First-principles data

1. clean ruthenium (0001) versus OH-terminated amorphous Ta2O5 (4.7 OH/nm²), initial uptake of bis(cyclopentadienyl)ruthenium with no inhibitor, P_prec = 10 Pa: transition-state theory on optB88-vdW//r2SCAN+rVV10 (no better than guessing on published processes) (remark: r2SCAN+rVV10 missed its lab check on sticking probabilities; first steps on ideal surfaces, not a film's selectivity; one patch of a glass that a learned potential made; the limits are for a further step that takes 1 s or no time; the slab has a lower form; this approach missed its lab check on selectivity; uptake on Ru(0001) may be too high) lower estimate of log10 of the relative uptake rate, Ru(0001) vs. Ta2O5, at T = 150 °C 0.0, upper bound of log_10(r_Ru(0001)/r_Ta2O5), r = uptake rate, at 150 °C 11.6